Relaxed structures from a DFT study of Nb on Ni's site at the 1/2⟨110⟩ edge dislocation in Ni (Fm-3m)

They can include metastable forms and reference structures, such as a clean host or a free molecule. Learned potentials proposed many of the starting structures, and made any amorphous part.

The defect in the dipole's cell (NbNi743, net moment 474.1 μB), relaxed in RPBE with the first 500 atoms held:
744
Lattice="39.1815 0 0 0.065 24.6281 2.177 0 0 8.7077" pbc="T T T"
Ni 5.108 1.244 0.644
Ni 7.734 1.296 0.631
Ni 10.379 1.299 0.629
Ni 13.014 1.258 0.639
Ni 31.193 6.863 0.636
Ni 33.701 6.915 0.635
Ni 36.202 7.001 0.634
Ni 38.684 7.111 0.64
Ni 26.06 0.731 0.725
Ni 28.665 0.705 0.728
Ni 31.269 0.728 0.726
Ni 23.46 0.802 0.715
Ni 33.866 0.796 0.716
Ni 20.858 0.911 0.698
Ni 36.464 0.9 0.699
Ni 18.248 1.038 0.679
Ni 39.068 1.021 0.682
Ni 2.495 1.144 0.663
Ni 15.633 1.165 0.658
Ni 1.95 7.242 0.672
Ni 16.267 7.271 0.694
Ni 4.35 7.377 0.751
Ni 13.881 7.39 0.792
Ni 6.726 7.414 0.866
Ni 9.112 7.386 0.933
Ni 11.504 7.396 0.901
Ni 17.029 3.124 1.344
Ni 3.725 3.226 1.322
Ni 14.4 3.247 1.309
Ni 6.372 3.305 1.284
Ni 9.052 3.316 1.261
Ni 11.738 3.307 1.273
Ni 24.807 2.797 1.403
Ni 27.382 2.752 1.409
Ni 29.956 2.751 1.409
Ni 32.53 2.794 1.404
Ni 22.227 2.881 1.39
Ni 35.106 2.874 1.392
Ni 19.637 2.994 1.37
Ni 37.691 2.981 1.375
Ni 1.107 3.103 1.352
Ni 32.411 8.943 1.363
Ni 34.887 9.013 1.372
Ni 37.35 9.117 1.386
Ni 0.614 9.246 1.412
Ni 34.765 15.207 1.408
Ni 3.046 9.382 1.454
Ni 15.171 9.404 1.471
Ni 5.475 9.473 1.51
Ni 12.743 9.474 1.529
Ni 37.196 15.342 1.452
Ni 0.458 15.472 1.48
Ni 2.919 15.581 1.495
Ni 5.393 15.655 1.505
Ni 7.874 15.692 1.512
Ni 10.355 15.694 1.513
Ni 12.835 15.663 1.506
Ni 7.901 9.487 1.557
Ni 10.321 9.48 1.565
Ni 7.706 5.32 1.839
Ni 10.4 5.315 1.826
Ni 4.979 5.29 1.928
Ni 13.115 5.297 1.888
Ni 18.449 5.08 2.047
Ni 2.304 5.186 2.016
Ni 15.824 5.208 1.991
Ni 26.131 4.813 2.101
Ni 28.675 4.793 2.104
Ni 31.219 4.811 2.102
Ni 23.583 4.872 2.093
Ni 33.765 4.868 2.095
Ni 21.026 4.964 2.076
Ni 36.318 4.956 2.081
Ni 38.884 5.065 2.058
Ni 33.618 11.035 2.101
Ni 36.073 11.129 2.122
Ni 38.519 11.255 2.146
Ni 6.521 23.87 2.143
Ni 9.123 23.899 2.14
Ni 11.729 23.88 2.143
Ni 1.777 11.389 2.175
Ni 4.22 11.498 2.208
Ni 13.998 11.509 2.219
Ni 6.668 11.551 2.242
Ni 35.863 17.345 2.189
Ni 38.304 17.478 2.225
Ni 1.602 17.592 2.234
Ni 4.101 17.68 2.233
Ni 6.608 17.737 2.232
Ni 11.627 17.743 2.233
Ni 9.118 17.758 2.233
Ni 30.05 23.306 2.238
Ni 32.679 23.351 2.227
Ni 35.293 23.446 2.207
Ni 37.903 23.568 2.189
Ni 1.325 23.69 2.171
Ni 16.931 23.709 2.169
Ni 3.924 23.797 2.155
Ni 14.329 23.814 2.152
Ni 9.111 11.559 2.261
Ni 11.552 11.55 2.251
Ni 1.19 1.083 2.85
Ni 16.941 1.103 2.846
Ni 3.801 1.199 2.83
Ni 14.324 1.217 2.825
Ni 6.419 1.277 2.813
Ni 9.055 1.302 2.806
Ni 11.7 1.285 2.81
Ni 29.938 6.85 2.813
Ni 32.447 6.885 2.813
Ni 34.953 6.954 2.812
Ni 37.446 7.053 2.812
Ni 0.732 7.174 2.829
Ni 17.476 7.196 2.843
Ni 34.812 13.142 2.85
Ni 27.362 0.712 2.904
Ni 29.968 0.711 2.905
Ni 24.76 0.761 2.898
Ni 32.568 0.757 2.899
Ni 35.164 0.845 2.885
Ni 22.16 0.853 2.884
Ni 19.554 0.973 2.865
Ni 37.765 0.959 2.868
Ni 3.156 7.313 2.882
Ni 15.07 7.342 2.914
Ni 37.253 13.266 2.881
Ni 0.512 13.399 2.909
Ni 2.961 13.516 2.931
Ni 5.305 19.762 2.947
Ni 7.85 19.805 2.942
Ni 10.393 19.809 2.942
Ni 12.938 19.773 2.947
Ni 5.539 7.412 2.986
Ni 12.693 7.405 3.028
Ni 5.42 13.593 2.951
Ni 7.882 13.627 2.967
Ni 10.342 13.628 2.97
Ni 12.802 13.6 2.956
Ni 36.792 19.465 3.01
Ni 0.195 19.583 2.977
Ni 2.755 19.685 2.958
Ni 7.917 7.398 3.088
Ni 10.31 7.385 3.107
Ni 34.149 19.347 3.078
Ni 7.709 3.316 3.446
Ni 10.396 3.313 3.439
Ni 38.988 3.041 3.541
Ni 18.335 3.058 3.535
Ni 2.413 3.166 3.515
Ni 15.718 3.189 3.505
Ni 5.044 3.275 3.48
Ni 13.074 3.287 3.467
Ni 33.65 8.973 3.544
Ni 28.669 2.746 3.586
Ni 23.518 2.835 3.574
Ni 26.095 2.769 3.584
Ni 31.243 2.767 3.585
Ni 33.817 2.83 3.576
Ni 20.934 2.935 3.558
Ni 36.397 2.925 3.561
Ni 36.121 9.061 3.555
Ni 38.576 9.179 3.574
Ni 1.832 9.315 3.608
Ni 35.98 15.273 3.609
Ni 38.416 15.409 3.645
Ni 3.975 21.765 3.647
Ni 6.55 21.832 3.638
Ni 11.697 21.841 3.638
Ni 14.274 21.78 3.647
Ni 9.123 21.859 3.636
Ni 4.26 9.437 3.658
Ni 13.957 9.45 3.677
Ni 6.689 9.487 3.714
Ni 9.111 9.482 3.743
Ni 11.531 9.481 3.729
Ni 1.686 15.53 3.666
Ni 4.155 15.623 3.677
Ni 6.633 15.678 3.686
Ni 9.115 15.697 3.69
Ni 11.595 15.683 3.687
Ni 32.739 21.32 3.747
Ni 35.373 21.423 3.711
Ni 37.983 21.548 3.684
Ni 1.394 21.666 3.663
Ni 9.055 5.318 4.001
Ni 11.751 5.312 4.023
Ni 6.346 5.315 4.052
Ni 14.48 5.262 4.12
Ni 19.742 5.019 4.241
Ni 37.598 5.008 4.248
Ni 0.997 5.125 4.218
Ni 17.145 5.144 4.201
Ni 3.63 5.245 4.156
Ni 24.858 4.838 4.275
Ni 27.404 4.798 4.28
Ni 29.947 4.797 4.28
Ni 32.491 4.835 4.277
Ni 22.306 4.915 4.263
Ni 35.04 4.909 4.266
Ni 34.847 11.077 4.288
Ni 37.297 11.19 4.31
Ni 0.557 11.322 4.337
Ni 34.66 17.274 4.329
Ni 2.625 23.747 4.339
Ni 5.222 23.839 4.325
Ni 15.63 23.765 4.337
Ni 7.821 23.89 4.318
Ni 10.426 23.895 4.318
Ni 13.029 23.852 4.323
Ni 2.998 11.449 4.368
Ni 5.444 11.532 4.402
Ni 12.774 11.536 4.413
Ni 7.89 11.559 4.431
Ni 10.331 11.557 4.436
Ni 37.078 17.414 4.389
Ni 0.359 17.538 4.409
Ni 2.849 17.64 4.411
Ni 5.354 17.713 4.409
Ni 12.881 17.723 4.41
Ni 7.863 17.752 4.409
Ni 10.373 17.755 4.41
Ni 31.367 23.322 4.411
Ni 33.986 23.393 4.394
Ni 36.598 23.506 4.375
Ni 18.234 23.647 4.355
Ni 39.206 23.63 4.357
Ni 18.248 1.038 5.032
Ni 39.068 1.021 5.036
Ni 2.495 1.144 5.017
Ni 5.109 1.244 4.998
Ni 15.633 1.165 5.012
Ni 7.734 1.296 4.985
Ni 10.379 1.299 4.983
Ni 13.014 1.258 4.993
Ni 31.193 6.863 4.99
Ni 33.701 6.915 4.989
Ni 36.202 7.001 4.988
Ni 38.684 7.111 4.994
Ni 1.95 7.242 5.026
Ni 16.267 7.271 5.048
Ni 36.033 13.2 5.043
Ni 26.06 0.731 5.079
Ni 28.665 0.706 5.082
Ni 31.269 0.728 5.08
Ni 23.46 0.802 5.069
Ni 33.866 0.796 5.069
Ni 20.858 0.911 5.052
Ni 36.464 0.9 5.053
Ni 4.35 7.376 5.105
Ni 13.881 7.39 5.146
Ni 38.473 13.333 5.073
Ni 1.735 13.461 5.097
Ni 4.189 13.56 5.118
Ni 6.651 13.615 5.137
Ni 9.112 13.63 5.148
Ni 11.572 13.618 5.142
Ni 1.477 19.636 5.143
Ni 4.031 19.727 5.128
Ni 14.212 19.741 5.128
Ni 6.578 19.788 5.12
Ni 9.122 19.812 5.119
Ni 11.665 19.796 5.121
Ni 6.726 7.414 5.22
Ni 35.48 19.403 5.214
Ni 38.089 19.525 5.168
Ni 9.112 7.386 5.287
Ni 11.504 7.395 5.255
Ni 6.372 3.305 5.638
Ni 9.051 3.316 5.615
Ni 11.738 3.307 5.626
Ni 22.227 2.881 5.744
Ni 35.106 2.874 5.746
Ni 19.637 2.994 5.724
Ni 37.691 2.981 5.728
Ni 1.107 3.103 5.706
Ni 17.029 3.124 5.698
Ni 3.725 3.226 5.675
Ni 14.4 3.247 5.663
Ni 32.411 8.943 5.716
Ni 34.887 9.013 5.726
Ni 37.35 9.117 5.739
Ni 24.807 2.797 5.757
Ni 27.382 2.752 5.762
Ni 29.956 2.751 5.763
Ni 32.53 2.794 5.758
Ni 0.614 9.246 5.765
Ni 3.046 9.382 5.808
Ni 15.171 9.404 5.825
Ni 34.765 15.207 5.761
Ni 37.196 15.342 5.806
Ni 0.458 15.472 5.834
Ni 2.919 15.581 5.849
Ni 0.1 21.609 5.85
Ni 2.686 21.719 5.832
Ni 15.564 21.736 5.831
Ni 5.263 21.803 5.819
Ni 12.985 21.815 5.818
Ni 7.837 21.851 5.813
Ni 10.41 21.855 5.814
Ni 5.475 9.473 5.864
Ni 7.901 9.487 5.911
Ni 10.321 9.48 5.919
Ni 12.743 9.474 5.883
Ni 5.393 15.655 5.858
Ni 7.874 15.692 5.866
Ni 10.355 15.694 5.867
Ni 12.835 15.663 5.86
Ni 34.06 21.365 5.905
Ni 36.681 21.485 5.874
Ni 7.706 5.32 6.193
Ni 10.4 5.315 6.18
Ni 13.115 5.297 6.241
Ni 15.824 5.208 6.345
Ni 4.98 5.29 6.282
Ni 23.583 4.872 6.447
Ni 33.765 4.868 6.449
Ni 21.026 4.964 6.43
Ni 36.318 4.956 6.435
Ni 18.449 5.08 6.401
Ni 38.884 5.065 6.412
Ni 2.304 5.186 6.37
Ni 26.131 4.813 6.455
Ni 28.675 4.793 6.458
Ni 31.219 4.811 6.456
Ni 33.618 11.035 6.455
Ni 36.073 11.129 6.476
Ni 38.519 11.255 6.5
Ni 1.777 11.389 6.529
Ni 35.863 17.345 6.543
Ni 37.903 23.568 6.542
Ni 1.325 23.69 6.525
Ni 16.931 23.709 6.523
Ni 3.924 23.797 6.508
Ni 14.329 23.814 6.506
Ni 6.521 23.87 6.497
Ni 9.123 23.899 6.494
Ni 11.729 23.88 6.496
Ni 4.22 11.498 6.562
Ni 13.998 11.509 6.572
Ni 6.668 11.551 6.596
Ni 9.111 11.559 6.614
Ni 11.552 11.55 6.605
Ni 38.304 17.478 6.579
Ni 1.602 17.592 6.588
Ni 4.101 17.68 6.587
Ni 6.608 17.737 6.586
Ni 11.627 17.743 6.587
Ni 9.118 17.758 6.587
Ni 30.05 23.306 6.592
Ni 32.679 23.351 6.581
Ni 35.293 23.446 6.561
Ni 35.164 0.845 7.239
Ni 22.16 0.853 7.238
Ni 19.554 0.973 7.219
Ni 37.765 0.959 7.222
Ni 1.19 1.083 7.204
Ni 16.941 1.103 7.2
Ni 3.801 1.199 7.184
Ni 14.324 1.217 7.179
Ni 6.419 1.277 7.167
Ni 9.056 1.302 7.16
Ni 11.699 1.285 7.164
Ni 29.938 6.85 7.167
Ni 32.447 6.885 7.167
Ni 34.953 6.954 7.166
Ni 37.446 7.053 7.167
Ni 0.732 7.174 7.183
Ni 17.476 7.196 7.197
Ni 3.156 7.313 7.236
Ni 34.812 13.142 7.204
Ni 37.253 13.266 7.235
Ni 27.362 0.712 7.258
Ni 29.968 0.711 7.259
Ni 24.76 0.761 7.252
Ni 32.568 0.757 7.253
Ni 15.07 7.342 7.268
Ni 5.539 7.412 7.34
Ni 0.512 13.399 7.263
Ni 2.961 13.516 7.285
Ni 5.42 13.593 7.305
Ni 7.882 13.627 7.321
Ni 10.342 13.628 7.324
Ni 12.802 13.6 7.31
Ni 0.195 19.583 7.331
Ni 2.755 19.685 7.312
Ni 5.305 19.762 7.3
Ni 7.85 19.805 7.296
Ni 10.393 19.809 7.296
Ni 12.938 19.773 7.301
Ni 7.917 7.398 7.442
Ni 12.694 7.405 7.382
Ni 34.149 19.347 7.432
Ni 36.792 19.465 7.364
Ni 10.31 7.385 7.461
Ni 5.044 3.275 7.834
Ni 7.709 3.316 7.8
Ni 10.396 3.314 7.793
Ni 13.074 3.287 7.821
Ni 28.669 2.746 7.94
Ni 23.518 2.835 7.928
Ni 26.095 2.769 7.938
Ni 31.243 2.767 7.939
Ni 33.817 2.83 7.93
Ni 20.934 2.935 7.912
Ni 36.397 2.925 7.915
Ni 38.988 3.041 7.895
Ni 18.335 3.058 7.889
Ni 2.413 3.167 7.869
Ni 15.718 3.19 7.859
Ni 33.65 8.973 7.898
Ni 36.121 9.061 7.909
Ni 38.576 9.179 7.928
Ni 1.832 9.315 7.962
Ni 4.26 9.437 8.012
Ni 13.957 9.45 8.031
Ni 35.98 15.273 7.963
Ni 38.416 15.409 7.999
Ni 1.686 15.53 8.02
Ni 4.155 15.623 8.031
Ni 6.633 15.678 8.04
Ni 9.115 15.697 8.045
Ni 11.595 15.683 8.042
Ni 37.984 21.548 8.038
Ni 1.394 21.666 8.017
Ni 3.975 21.765 8.001
Ni 6.55 21.832 7.992
Ni 11.697 21.841 7.992
Ni 14.274 21.78 8.001
Ni 9.123 21.859 7.99
Ni 6.689 9.487 8.068
Ni 9.111 9.482 8.098
Ni 11.531 9.481 8.083
Ni 32.739 21.32 8.101
Ni 35.373 21.423 8.065
Ni 6.346 5.315 8.406
Ni 9.054 5.318 8.355
Ni 11.751 5.312 8.377
Ni 3.63 5.245 8.51
Ni 14.48 5.262 8.474
Ni 24.858 4.838 8.629
Ni 27.404 4.798 8.634
Ni 29.947 4.797 8.635
Ni 32.491 4.835 8.631
Ni 22.306 4.915 8.617
Ni 35.04 4.909 8.62
Ni 19.742 5.019 8.595
Ni 37.598 5.008 8.602
Ni 0.997 5.125 8.572
Ni 17.145 5.144 8.556
Ni 34.847 11.077 8.642
Ni 37.297 11.19 8.664
Ni 0.557 11.322 8.691
Ni 2.998 11.449 8.722
Ni 34.66 17.274 8.683
Ni 37.078 17.414 8.743
Ni 33.986 23.393 8.749
Ni 36.598 23.506 8.729
Ni 18.234 23.647 8.709
Ni 39.206 23.63 8.711
Ni 2.625 23.747 8.694
Ni 5.222 23.839 8.679
Ni 15.63 23.765 8.691
Ni 7.821 23.89 8.672
Ni 10.426 23.895 8.672
Ni 13.029 23.852 8.677
Ni 5.444 11.532 8.757
Ni 12.774 11.536 8.767
Ni 7.89 11.559 8.785
Ni 10.331 11.557 8.79
Ni 0.359 17.538 8.763
Ni 2.85 17.64 8.765
Ni 5.354 17.713 8.763
Ni 12.881 17.723 8.764
Ni 7.863 17.752 8.763
Ni 10.373 17.755 8.764
Ni 31.367 23.322 8.765
Ni 36.033 13.2 9.397
Ni 38.473 13.333 9.427
Ni 1.735 13.461 9.452
Ni 4.189 13.56 9.472
Ni 6.651 13.615 9.491
Ni 9.112 13.63 9.502
Ni 11.572 13.618 9.496
Ni 38.089 19.525 9.522
Ni 1.477 19.636 9.497
Ni 4.031 19.727 9.482
Ni 14.212 19.741 9.482
Ni 6.578 19.788 9.475
Ni 9.121 19.812 9.473
Ni 11.665 19.796 9.475
Ni 35.48 19.403 9.569
Ni 36.681 21.485 10.228
Ni 0.1 21.609 10.204
Ni 2.686 21.719 10.186
Ni 15.564 21.736 10.185
Ni 5.263 21.803 10.173
Ni 12.985 21.815 10.173
Ni 7.837 21.851 10.168
Ni 10.41 21.855 10.168
Ni 34.06 21.365 10.259
Ni 28.683 6.846 0.636
Ni 23.667 6.917 0.637
Ni 26.174 6.863 0.637
Ni 21.17 7.007 0.638
Ni 18.698 7.127 0.649
Ni 24.971 8.941 1.367
Ni 27.45 8.912 1.357
Ni 29.931 8.911 1.356
Ni 22.497 9.013 1.379
Ni 20.04 9.131 1.393
Ni 17.599 9.268 1.423
Ni 25.088 15.131 1.385
Ni 32.342 15.127 1.352
Ni 22.615 15.222 1.436
Ni 20.189 15.358 1.45
Ni 17.754 15.49 1.48
Ni 15.301 15.596 1.496
Ni 28.712 17.222 1.935
Ni 26.326 17.204 1.989
Ni 31.098 17.196 1.989
Ni 23.775 11.015 2.123
Ni 26.234 10.99 2.085
Ni 28.696 10.974 2.074
Ni 31.157 10.986 2.082
Ni 21.323 11.14 2.126
Ni 18.878 11.271 2.149
Ni 23.937 17.228 2.076
Ni 33.471 17.217 2.103
Ni 16.44 11.409 2.181
Ni 21.534 17.365 2.178
Ni 19.099 17.495 2.225
Ni 16.626 17.61 2.235
Ni 14.131 17.694 2.234
Ni 27.406 23.31 2.238
Ni 24.774 23.36 2.227
Ni 22.152 23.46 2.209
Ni 19.537 23.585 2.189
Ni 24.92 6.885 2.814
Ni 27.428 6.851 2.813
Ni 22.417 6.957 2.814
Ni 19.93 7.064 2.817
Ni 27.481 13.048 2.787
Ni 29.922 13.045 2.787
Ni 25.035 13.067 2.829
Ni 32.367 13.066 2.814
Ni 22.586 13.147 2.862
Ni 20.144 13.277 2.879
Ni 17.705 13.415 2.908
Ni 15.258 13.53 2.933
Ni 20.637 19.482 3.024
Ni 18.049 19.601 2.982
Ni 15.487 19.702 2.959
Ni 23.3 19.359 3.092
Ni 26.027 19.301 3.179
Ni 28.722 19.289 3.22
Ni 31.425 19.288 3.183
Ni 26.21 8.924 3.538
Ni 28.691 8.906 3.531
Ni 31.172 8.922 3.535
Ni 26.309 15.124 3.506
Ni 28.714 15.124 3.479
Ni 31.129 15.117 3.502
Ni 23.733 8.969 3.554
Ni 21.266 9.07 3.561
Ni 18.815 9.195 3.581
Ni 16.384 9.339 3.621
Ni 23.853 15.164 3.552
Ni 33.554 15.157 3.557
Ni 21.393 15.283 3.602
Ni 18.975 15.424 3.643
Ni 16.531 15.546 3.665
Ni 14.068 15.634 3.678
Ni 24.711 21.335 3.746
Ni 22.067 21.431 3.715
Ni 19.449 21.564 3.689
Ni 16.855 21.684 3.664
Ni 27.385 21.296 3.779
Ni 30.069 21.289 3.779
Ni 27.51 17.218 4.126
Ni 29.904 17.212 4.127
Ni 25.123 17.212 4.196
Ni 32.282 17.19 4.22
Ni 25.006 11.006 4.278
Ni 27.468 10.976 4.253
Ni 29.928 10.975 4.252
Ni 32.388 11.004 4.268
Ni 22.546 11.081 4.298
Ni 20.095 11.199 4.312
Ni 17.657 11.34 4.341
Ni 22.735 17.274 4.297
Ni 15.219 11.466 4.376
Ni 20.326 17.424 4.385
Ni 17.868 17.555 4.409
Ni 15.382 17.655 4.411
Ni 26.088 23.33 4.41
Ni 28.729 23.304 4.416
Ni 23.462 23.403 4.393
Ni 20.846 23.517 4.375
Ni 28.683 6.845 4.989
Ni 23.667 6.916 4.991
Ni 26.174 6.862 4.99
Ni 21.17 7.005 4.99
Ni 18.697 7.126 5.002
Ni 26.266 13.05 4.978
Ni 28.705 13.044 4.96
Ni 31.145 13.05 4.975
Ni 23.81 13.104 5.019
Ni 33.591 13.096 5.009
Ni 21.356 13.2 5.042
Ni 18.922 13.346 5.071
Ni 16.481 13.477 5.098
Ni 14.029 13.57 5.121
Ni 16.767 19.654 5.146
Ni 21.969 19.407 5.227
Ni 19.342 19.539 5.176
Ni 32.793 19.307 5.309
Ni 24.689 19.351 5.306
Ni 27.378 19.293 5.389
Ni 30.069 19.286 5.388
Ni 24.971 8.938 5.721
Ni 27.454 8.903 5.708
Ni 29.933 8.909 5.709
Ni 22.497 9.011 5.731
Ni 20.034 9.119 5.744
Ni 25.087 15.14 5.668
Ni 27.508 15.121 5.663
Ni 29.922 15.118 5.66
Ni 32.341 15.126 5.703
Ni 22.616 15.212 5.722
Ni 17.597 9.266 5.776
Ni 20.189 15.349 5.803
Ni 17.754 15.488 5.831
Ni 15.301 15.595 5.848
Ni 26.053 21.32 5.945
Ni 31.409 21.296 5.942
Ni 23.385 21.38 5.905
Ni 20.76 21.494 5.876
Ni 18.152 21.625 5.852
Ni 28.728 21.291 5.961
Ni 26.308 17.208 6.335
Ni 28.707 17.22 6.289
Ni 31.095 17.195 6.342
Ni 26.248 10.962 6.433
Ni 28.7 10.97 6.427
Ni 31.158 10.984 6.436
Ni 23.925 17.28 6.405
Ni 23.775 11.027 6.46
Ni 21.308 11.107 6.473
Ni 18.874 11.268 6.503
Ni 16.439 11.408 6.535
Ni 33.469 17.216 6.456
Ni 21.539 17.342 6.534
Ni 19.54 23.582 6.541
Ni 19.102 17.491 6.578
Ni 16.627 17.608 6.588
Ni 14.132 17.694 6.587
Ni 27.409 23.314 6.593
Ni 24.772 23.361 6.58
Ni 22.153 23.457 6.561
Ni 27.491 13.039 7.141
Ni 29.927 13.042 7.14
Ni 27.429 6.848 7.167
Ni 24.92 6.884 7.168
Ni 22.417 6.956 7.168
Ni 19.929 7.061 7.172
Ni 25.052 13.039 7.161
Ni 22.568 13.112 7.197
Ni 32.369 13.065 7.168
Ni 20.135 13.269 7.234
Ni 17.701 13.414 7.262
Ni 15.255 13.529 7.287
Ni 18.052 19.599 7.335
Ni 15.488 19.702 7.312
Ni 23.302 19.384 7.444
Ni 20.65 19.474 7.375
Ni 26.024 19.316 7.531
Ni 31.426 19.288 7.536
Ni 28.724 19.29 7.574
Ni 26.329 15.123 7.85
Ni 28.74 15.121 7.832
Ni 26.211 8.918 7.893
Ni 28.69 8.907 7.886
Ni 31.171 8.922 7.89
Ni 23.733 8.971 7.903
Ni 21.265 9.063 7.916
Ni 18.817 9.196 7.936
Ni 31.139 15.116 7.856
Nb 23.854 15.189 7.907
Ni 33.555 15.156 7.911
Ni 16.384 9.34 7.976
Ni 21.373 15.284 7.964
Ni 18.949 15.426 7.998
Ni 16.522 15.547 8.019
Ni 14.068 15.634 8.032
Ni 19.454 21.562 8.039
Ni 16.857 21.684 8.017
Ni 24.711 21.34 8.103
Ni 27.387 21.297 8.135
Ni 30.071 21.289 8.133
Ni 22.065 21.442 8.069
Ni 27.528 17.216 8.474
Ni 29.912 17.214 8.481
Ni 25.006 10.998 8.628
Ni 27.465 10.978 8.608
Ni 29.926 10.976 8.607
Ni 32.388 11.004 8.622
Ni 22.546 11.071 8.649
Ni 32.286 17.191 8.575
Ni 25.162 17.256 8.579
Ni 20.1 11.203 8.668
Ni 17.66 11.342 8.696
Ni 15.219 11.466 8.73
Ni 22.72 17.338 8.678
Ni 20.313 17.429 8.739
Ni 23.462 23.406 8.749
Ni 20.844 23.521 8.728
Ni 17.863 17.557 8.763
Ni 15.379 17.657 8.765
Ni 26.088 23.33 8.764
Ni 28.73 23.305 8.771
Ni 28.702 13.045 9.314
Ni 26.256 13.058 9.33
Ni 31.144 13.05 9.329
Ni 23.809 13.071 9.389
Ni 33.59 13.096 9.363
Ni 21.368 13.213 9.397
Ni 18.926 13.349 9.425
Ni 16.483 13.478 9.452
Ni 14.03 13.57 9.476
Ni 19.339 19.544 9.529
Ni 16.766 19.655 9.5
Ni 21.947 19.457 9.598
Ni 24.639 19.339 9.674
Ni 27.371 19.29 9.739
Ni 30.069 19.287 9.743
Ni 32.792 19.307 9.663
Ni 27.51 15.124 10.016
Ni 29.922 15.12 10.016
Ni 20.748 21.51 10.235
Ni 18.15 21.627 10.205
Ni 26.044 21.307 10.296
Ni 28.726 21.289 10.315
Ni 31.408 21.296 10.296
Ni 23.383 21.39 10.265
